Simulation summary

In-Ga-O in the amorphous phase (In:Ga at. ratio 3:1), defect-free
functional: LAK on r2SCAN geometries
remark: such values missed their lab check; a learned potential made the glass
average magnitude of the ⁷¹Ga quadrupole coupling constant C_Q, maximum of 8 quenched samples: 18.4 MHz
1σ configurational spread of the mean ⁷¹Ga quadrupole coupling magnitude C_Q among 8 quenched configurations: 1.3 MHz